DFT results

At the CCSD(T)//ωB97X-D3(BJ) level, the gas-phase dissociative ionization e⁻ + GeH3I → GeH2I + H⁺ + 2 e⁻ (remark: not checked against measurements) shows a thermochemical reaction threshold ΔE(0 K) of 17.07 eV.
At the r2SCAN+rVV10 level, the reaction O-H* + O-Ta(NMe2)4* → (O)2Ta(NMe2)3* + HNMe2 (later ligand exchange; following O-H* + Ta(NMe2)5 → O-Ta(NMe2)4* + HNMe2; the grafted Ta is bonded to two O of the surface) on amorphous InGaZnO4 with 6.9 OH/nm² (1.16 nm² supercell) (remark: one patch of a glass that a learned potential made) shows a Bader net atomic charge on the reacting O atom, transition state of -1.26 e, a Bader net atomic charge on the reacting Ga atom, transition state of 1.90 e, a Bader net atomic charge on the reacting H atom, transition state of 0.58 e, a Bader net atomic charge on the reacting Ta atom, transition state of 2.78 e and a Bader net atomic charge on the reacting N atom, transition state of -1.21 e.
At the PBE0-D3(BJ)//ωB97X-D3(BJ) level, the SnCl3 + I⁻ channel of DEA to gaseous SnCl3I (remark: not checked against measurements) shows a thermochemical reaction threshold ΔE(0 K) of -0.56 eV.
At the HSE06 ΔSCF on r2SCAN geometries level, an O atom (neighbours Ga at 1.83 Å (which has 4 O), Zn at 2.05 Å (5 O), Zn at 2.06 Å (4 O), In at 2.20 Å (6 O); 3.7 Å from the defect) at an O vacancy holding one H (charge +1; as H on metal; the missing O was bonded to 2 In, 1 Ga and 1 Zn; nearest metals In at 1.8 Å, Zn at 2.2 Å, Ga at 2.2 Å, In at 2.5 Å and Zn at 3.4 Å) in amorphous InGaZnO_x (In/Ga/Zn molar ratio 1/3/6) (remark: not checked against measurements; a learned potential made the glass; includes a lasting rearrangement of the glass; without the cell's charged background, about 0.2 eV higher per unit of positive charge) shows a ΔBE(O 1s) relative to the O mean in the defect-free film of 0.15 eV.
According to DFT-r2SCAN, diffusion of interstitial B in W in Im-3m (remark: this method missed its lab check on diffusivities) has a 3D migration energy barrier Em without zero-point correction of 1.72 eV and a 3D migration energy barrier Em with zero-point correction of 1.68 eV.
At the r2SCAN+rVV10 level, the Mo_2 cluster supported on bare rutile TiO2(110) (lowest-energy structure lying parallel to the surface) (remark: depends on the slab's thickness) shows a r_min(Mo-Mo) within the cluster of 2.36 Å, a nearest-neighbor distance to a surface O atom of 1.98 Å, a Bader charge transfer from the cluster to the support (positive when the cluster loses electrons) of 1.33 e, a total Hirshfeld spin moment of the cluster of 0.1 μ_B and a metal–support adhesion energy of the whole cluster, with the free cluster held in its adsorbed shape (positive if bound) of 4.33 eV.
According to rev-vdW-DF2, CH3CH(CH3)NCCH2 adspecies on the Si termination of CoSi2(111) has a nearest surface Si distance from adsorbate C of 2.00 Å, a nearest surface Co distance from adsorbate C of 1.91 Å, a nearest surface Si distance from adsorbate N of 1.83 Å, a maximum C–C bond distance in the adsorbate of 1.53 Å and a longest intra-adsorbate C-N bond length of 1.48 Å.
At the transition-state theory on HSE06-D3(BJ)//r2SCAN+rVV10 with a ωB97M-V cluster correction level, the reaction Si-H* + TiCl4 → Si-TiCl3* + HCl (ligand exchange on a hydrogen-ended surface) on Si0.5Ge0.5(100)-(2×1) slab whose dimer atoms each carry one H (1.22 nm² supercell) (remark: not checked against measurements; one random arrangement of the alloy) shows a log rate (base 10, s⁻¹ per free site) with the gas at 1 Torr as the initial state, at 100 °C of -13.1, a log rate (base 10, s⁻¹ per free site) with the gas at 1 Torr as the initial state, at 200 °C of -9.9, a log rate (base 10, s⁻¹ per free site) with the gas at 1 Torr as the initial state, at 300 °C of -7.8, a log rate (base 10, s⁻¹ per free site) with the gas at 1 Torr as the initial state, at 400 °C of -6.2, a log10 of the rate coefficient in s⁻¹ for crossing the barrier out of the adsorbed state at 100 °C of -8.7 and a log10 of the rate coefficient in s⁻¹ for crossing the barrier out of the adsorbed state at 200 °C of -4.2.
At the DFT-r2SCAN level, Mg_{i} in LiNbO3-type LiTaO3 (remark: a lower state may be missing; the guest may have taken a host atom's site) shows a no. of unpaired electrons for defect charge +2 of 0.0.
According to DFT-HSE06, Mg_{Sc} in C-type Sc2O3 (Wyckoff 24d, CN = 6 (O), d_avg = 2.12 Å) (remark: the host's gap may be too narrow; not checked against measurements) has a (−1/+1) transition level above the valence band of 1.06 eV and a (−1/+1) transition level below the conduction band of 4.67 eV.
According to r2SCAN with semicore states, an O atom (bonded to 1 In and 2 Ga at 1.83 to 2.12 Å) in amorphous In-Ga oxide (In:Ga = 1:5) (defect-free, quenched sample 2) (remark: such values missed their lab check; a learned potential made the glass) has a NQCC C_Q for ¹⁷O of 6.36 MHz.
At the TASK on r2SCAN geometries level, 3C-SiC (space group F-43m) doped with 1.5×10²¹ cm⁻³ Sn occupying 3.12% of the C sites (neutral dopants in a periodic supercell, undoped r2SCAN lattice parameters, without SOC) (remark: not checked against measurements; the valence band edge is ill-defined) shows a computed mean energy of the Sn p level in the gap (above the valence band edge) of 0.79 eV, a computed bottom of the Sn p level in the gap (above the valence band edge) of 0.40 eV, a computed top of the Sn p level in the gap (above the valence band edge) of 1.08 eV, an occupation of the Sn p level between the VBM and CBM of 100 % and a share on Sn of the Sn p level in the gap of 33 %.